We ran r2SCAN+rVV10 on Ba6BiP3 (P21/m) and found that its modulus of rigidity is 12 GPa and its Young's modulus of elasticity is 31 GPa.